{"formula": "gas-phase reaction AlEt3(NCMe) → AlEt3 + MeCN", "case": "NCMe: acetonitrile", "xc": "PBE0-D3(BJ)", "reactant Al-N distance to the leaving group [Å]": 2.051, "total Wiberg-Mayer bond order to the dissociating ligand": 0.43, "inverse compliance constant of the breaking bond [N/m]": 80, "sum of Bader atomic charges over the leaving ligand in the reactant [e]": -0.01, "vertical electronic dissociation energy (unrelaxed fragments) [kJ mol⁻¹]": 100}